[PET-OMAD-S (machine-learned potential)] N2 Ti1 Y1 (space group C2/m, No. 12): cell volume per atom = 11.4 Å³ per atom
[SevenNet-0 (machine-learned potential)] HfS (space group P63/mmc): cell volume per atom = 17.0 Å³ per atom